beta-trisilicon tetranitride (space group #176), substitutional Zn impurity at the Si site, charge -2, atom: N with 2 Si at 1.65 Å and 1 Zn at 1.93 Å, 1.9 Å from the defect / DFT-r2SCAN / Bader charge of N (ground state) -2.19 e / change in the Bader charge of N (from the perfect crystal) 0.14 e